Simulation summary

r²SCAN+rVV10 run on SiOCH, modeled as methylated amorphous SiO2 with 2.8 Si-CH3 and 1.4 OH per nm², 1,3-dimethylimidazol-2-ylidene adsorbed, 1.45 nm² cell (remark: not checked against measurements; one patch of a glass that a learned potential made; the slab may have a lower form) finished: ΔE_ads for the molecularly adsorbed state (negative = stable) = -1.26 eV
rev-vdW-DF2//r²SCAN+rVV10 run on clean Ru(0001), FC6H4NH2 adsorbed, 1.01 nm² cell (remark: this method missed its lab check on desorption) finished: ΔE_ads for the molecularly adsorbed state (negative = stable) = -2.90 eV